DFT results

compound; space group; case; method; remark; result
trigonal HgGeTe; P3m1, trigonal; Ga_Hg defect, dopant: Ga, 11.1%; r2SCAN+rVV10; doubtful: the k-mesh, or the interpolation on it, may be too coarse; mean distance from the doped site to its 6 nearest neighbours 2.999 Å
Cr2SnSi3; C2; -; AM05; doubtful: it includes the strain energy of another functional's geometry; energy of mixing from CrSi2 and CrSn2 in the Fddd structure 213.5 meV/atom
Sr₂NiO₃Cl; -; thin (100)-oriented layer, thickness ≈ 8 Å; PBEsol+DMFT; -; "largest lasting moment of a d shell in the paramagnet 0.995 μB; largest instantaneous moment of a d shell 1.469 μB; mass enhancement of the quasiparticles 3.360"
HfTiSnS₆; -; Vac_Ti× defect in a sheet, 36-atom host supercell, chemical potentials taken from the elemental phases; HSE; doubtful: it includes the strain energy of another functional's geometry; formation energy 6.7 eV